Ir-Zn compound Ir<sub>3</sub>Zn<sub>7</sub> (space group C2/m), (100) surface, 20.0 Å thick film / DFT (LDA) / E<sub>vac</sub> − E<sub>F</sub> 4.33 eV
Yb-Ag-Bi compound YbAgBi (space group P6<sub>3</sub>mc), (10-10) surface, 8.3 Å thick film / EV93 / E<sub>vac</sub> − E<sub>F</sub> 3.66 eV
(110)-oriented L21 TaCo<sub>2</sub>Ga surface, 6.2 Å thick film / DFT-PBEsol / E<sub>vac</sub> − E<sub>F</sub> 4.64 eV
PdAuIn2 (space group P4/mmm), (110) surface, 9.4 Å film / r2SCAN+SOC (remark: doubtful: the k-mesh, or the interpolation on it, may be too coarse) / E<sub>vac</sub> − E<sub>F</sub> 4.45 eV
Zr4ZnIn (space group C2/m), (110) surface, 14.5 Å film / DFT (r2SCAN) / E<sub>vac</sub> − E<sub>F</sub> 3.73 eV
V-Co compound VCo<sub>3</sub> (space group R-3m), (0001) surface, 8.0 Å thick film / r2SCAN+rVV10 (remark: doubtful) / E<sub>vac</sub> − E<sub>F</sub> 4.98 eV
W-Ni-Zn compound WNi<sub>3</sub>Zn<sub>2</sub> (space group P4/mmm), (101) surface, 7.7 Å thick film / DFT (r2SCAN) / E<sub>vac</sub> − E<sub>F</sub> 4.47 eV
Mo-Cu compound MoCu (space group P4/mmm), (110) surface, 5.4 Å thick film / DFT-PBEsol / E<sub>vac</sub> − E<sub>F</sub> 4.36 eV